crystal	case	method	remark	result
zinc-blende silicon carbide	(v_{C} + H_{i}) complex, 3C polytype, charge 0, spin 1/2, about C2v symmetry, nucleus: Si with 1 H at 1.63 Å and 3 C at 1.87 to 1.89 Å, with the most spin, mean of 2 alike	DD-PBE0 on HSE06 geometries	-	net spin on the atom (in its Voronoi cell) 0.198 electrons
amorphous In-Ga-Zn oxide (In:Ga:Zn = 5:1:3)	O atom (neighbours Ga at 1.82 Å (which has 3 O), Zn at 2.01 Å (5 O), Zn at 2.02 Å (5 O), In at 2.40 Å (6 O); 2.68 Å from the defect) at an O vacancy (charge +1; the missing O was bonded to 2 In, 1 Ga and 1 Zn; nearest metals Ga at 1.8 Å, Zn at 2.0 Å, In at 2.5 Å, In at 3.0 Å and Ga at 3.5 Å)	LAK on r2SCAN geometries	a learned potential made the glass; this form is never the stable one in HSE06	net s spin on the atom (in its PAW sphere) 0.003 electrons; net p spin on the atom (in its PAW sphere) 0.060 electrons
single palladium adatom on the palladium-terminated (10-11) face of Fe2P-structured Pd2Si	unreconstructed, termination with the lowest surface energy	r2SCAN + transition-state theory with r2SCAN vibrations	this method missed its lab check on pure metals' adatoms; the vibrations may not be converged with the k-points; the crystal distorts easily, so it may depend on the cell; may be far off, as the crystal is nearly unstable; the path runs obliquely to this direction	log10 of the defect's own diffusion coefficient in cm²/s at 300 °C (along [010]) -11.8; log10 of the surface mass-transport diffusivity δD in cm³/s at 100 °C (along [010], stoichiometric crystal) -25.9; log10 of the surface mass-transport diffusivity δD in cm³/s at 300 °C (along [010], stoichiometric crystal) -20.5; log10 of the surface mass-transport diffusivity δD in cm³/s at 400 °C (along [010], stoichiometric crystal) -18.9
reaction Ru(C2H5)Cp(CO)2* + O* → Ru(C2H5)Cp(CO)* + CO2* on Ru(0001) precovered with 7.5 O per nm²	simulation cell of 1.59 nm² in the surface plane	r2SCAN+rVV10//rev-vdW-DF2	the same calculation in rev-vdW-DF2 missed its lab check on clean surfaces' barriers; an adsorbed state may be short-lived; the barrier may be too low, as DFT didn't follow the whole path	activation barrier from the separately adsorbed reactants 1.64 eV
H⁻ production by DEA to gas-phase SiH3SiH with Si(SiH3) as the neutral fragment	-	PBE0-D3(BJ)//ωB97X-D3(BJ)	not checked against measurements	thermochemical threshold energy at 0 K 2.46 eV
amorphous Al2O3 surface bearing 7.2 OH groups per nm²	reaction O-H* + Hf(MeCp)2Me2 → O-Hf(MeCp)2Me* + CH4 (Hf(MeCp)2Me2 = dimethylbis(methylcyclopentadienyl)hafnium), lateral cell area: 2.22 nm²	HSE06-D3(BJ)//r2SCAN+rVV10	not checked against measurements; one patch of a glass that a learned potential made; the slab has a lower form	reaction energy (from the separated reactants to the adsorbed products) -2.96 eV; reaction energy (from the separated reactants to the separated products) -2.70 eV; desorption energy of the gaseous product 0.26 eV
intermediate in the aqueous cleavage of the Si-N bond of Si(NHSiH3)2(OH)-NHSiH3 (a cluster model of silicon nitride) by H2F3⁻	3 further explicit waters, etchant at 1 mol/L, associative path; at this point: adduct	ωB97M-V/SMD//B3LYP-D4	-	Si-N Wiberg bond order (bond to the leaving group) 0.44; intrinsic atomic orbital charge on the central Si 1.78 e; intrinsic atomic orbital charge on the leaving N -0.95 e; Si-F Wiberg bond order (new bond) 0.45
Sc in place of one Ru atom 4.3 Å below the Al-terminated RuAl(100) surface	-	BEEF-vdW on rescaled rev-vdW-DF2 geometries	the same calculation in rev-vdW-DF2 missed its lab check on pure metals	substitution energy (Sc taken from solid Sc, Ru returned to solid Ru) 0.26 eV